Hg3In2Se6 (R3) by HSE06 → ΔE_f -0.5 eV per atom
Nb₂OsB₂ (P4/mnc, no. 128) by PBEsol → ΔE_f -0.7 eV per atom
Zr₂Nb₂C₃ (C2/m, no. 12) by r2SCAN → shear elastic modulus 141 GPa, E-modulus 344 GPa
full-Heusler Co₂MnAl by r2SCAN → bulk modulus B 197 GPa
kesterite Ag₂ZnSiSe₄ by HSE06 → computed E_g 2.0 eV
SrNdCoO₄ (I4mm, no. 107) by r2SCAN (remark: 4f moments left out) → magnetic moment per atom 0.0 μB/atom
La3BiO (Pm-3m) by r²SCAN+rVV10 → mean atomic volume 26 Å³/atom
Hf₄Co₂In₃Ga₂ (P2/m, no. 10) by r2SCAN → magnetic moment per atom 0.0 μB/atom
TaNbO4 (P21/c), (20-1) surface by the study of adsorption in HSE06+D4 (starting from r²SCAN's structures) → CO adsorption energy (HSE06+D4) -0.86 eV
HoIr (Pm-3m, no. 221) by r2SCAN (remark: 4f moments left out; the magnetic order is undecided) → maximum local magnetic moment 0.19 Bohr magnetons, spontaneous magnetization 0.00 T, spin polarization ratio at the Fermi energy (absolute value) 0.00 %, FM stabilisation energy against the most favourable competing order -3 meV per magnetic atom
Sc₂GaS (Cmcm, no. 63) by HSE06 → computed E_g 0.0 eV
Ga₂CrTe₄ (P-3m1, no. 164) by r²SCAN+rVV10 (remark: the magnetic order is undecided) → magnetic moment per atom 0.5 μB/atom
BiCu2Mg28AlO32 (Cmmm) by r²SCANh → computed E_g 2.3 eV
CaLu₂O₄(201) slab (Pnma, no. 62) by r2SCAN (remark: may be polar) → surface energy γ 1.4 J/m2
Ti₅Te₄(110) slab (I4/m, no. 87) by r²SCAN+rVV10 → surface energy γ 0.6 J/m2
RhSb₁₆Si₁₆Te₄₇ (P1, no. 1) by r²SCAN+rVV10 → ΔE_f -0.1 eV per atom